PBEsol on HSE06 geometries gives an aluminum-for-silicon substitution in α-quartz silica (P3221) (charge 0, spin 1/2, about C1 symmetry, nucleus: Si with 4 O at 1.60 to 1.62 Å, 3.99 Å from the atom with the most spin) (remark: HSE06, which gave the structure, may spread the hole too far) a local spin population from Voronoi analysis of -0.001 electrons.
DD-PBE0 on HSE06 geometries predicts that the iron-tin pair (Fe_i–Sn_Si) in diamond cubic silicon (charge +1, spin 3/2, about C2v symmetry, nucleus: Si with 4 Si at 2.34 to 2.36 Å, 4.55 Å from the atom with the most spin, mean of 4 alike) has a local spin population from Voronoi analysis of 0.009 electrons.